Computed values

* orthorhombic AlIn₂PdPt₂Ti₃ (space group Amm2): DFT-HSE06 computed bandgap 0.00 eV